K2Mg3Mo6O16 in P-3m1 was studied in r2SCAN, where its shear modulus equals 56 GPa and its Young's modulus equals 145 GPa.

Na$_{5}$In$_{2}$Ga$_{3}$O$_{10}$ in P-1 was studied in r2SCAN+rVV10, where its volume equals 11.0 Å³ per atom.

Within r2SCAN, Ni2RhCu in P4/mmm is found to have a formation energy of 0.04 eV per atom.

K$_{2}$NaSrCaY$_{3}$Mn$_{4}$O$_{16}$ in P-1 was studied in r2SCAN, where its shear modulus equals 66 GPa and its Young's modulus equals 167 GPa.

A (010)-oriented surface of BaGeN$_{2}$ in Cmce was studied in r2SCAN, where its ionization energy equals 1.96 eV.

La$_{4}$FeCo$_{3}$Si$_{4}$ in P-42m was studied in r2SCAN, where its largest atomic moment equals 1.52 μB, its magnetisation equals 0.02 T and its size of the spin polarisation at Fermi level equals 30 %.

Within r2SCAN+rVV10, a (100)-oriented surface of CdPtO$_{2}$(OH)$_{2}$ in C2/c is found to have a surface energy of 0.47 J/m².

Sr$_{2}$IrSi in R3m was studied in r2SCAN+rVV10, where its magnetic moment equals 0.00 μB per atom.

Within r2SCAN, Sr2Y2Cu5Al in R3m is found to have a magnetic moment of 0.00 μB per atom.

Sc8HfB12N2F in P-3m1 was studied in PBEsol, where its bulk modulus equals 186 GPa.

Within r2SCAN, CsAlO$_{2}$ in Fd-3m is found to have a bulk modulus of 102 GPa.

andalusite-type Al$_{2}$GeO$_{5}$ was studied in HSE06, where its computed least direct gap equals 5.70 eV and its computed band gap with spin-orbit coupling equals 5.70 eV.